crystal  symmetry  case  theory  remark  result
intermetallic VRh₂Ga  I4/mmm  neutral point defect Ga_V, calculated in a cell of 32 atoms  vdW-DF2  -  density of states within about 0.4 eV of the Fermi level 0.859 states/eV per atom; spin polarisation near the Fermi level 4.62 %; net spin moment of the cell 0.673 μB; largest spin moment on one atom 0.550 μB
cobalt aluminum silicide Co₂AlSi₂  P-3m1  point defect Sn_Al, substitution level 1/9  r2SCAN  -  density of states within about 0.4 eV of the Fermi level 0.309 states/eV per atom
strontium silver copper phosphide Sr₂AgCu₃P₄  P-4m2  -  r2SCAN+SOC  -  density of states within about 0.4 eV of the Fermi level 0.338 states/eV per atom
ordered Mg₀.₈₇₅Zn₀.₁₂₅  P-6m2  -  HISS  doubtful  density of states within about 0.4 eV of the Fermi level 0.268 states/eV per atom